We ran r2SCAN on Cd₆PdO₈ (space group Fm-3m, cubic) and found that its volume per atom is 13.5 A^3/atom.
We ran r2SCAN on KTlSn2F6 (space group C2/c) and found that its volume per atom is 20.2 A^3/atom.
We ran r²SCAN+rVV10 on InSnSb (space group P3m1, trigonal) and found that its volume per atom is 28.8 A^3/atom.
We ran r2SCAN on GdNi₅Si₃ (space group Pnma, orthorhombic) and found that its volume per atom is 12.9 A^3/atom.